First-principles data

At the VASP (HSE06 single points, Freysoldt) level, the isolated Sn center in HfO2:Sn for Δμ(O) = −4 eV shows a thermal ionization energy of the first trapped electron of 0.770 eV, an optical trap energy of the first electron of 1.93 eV and an EB of 0.000 eV.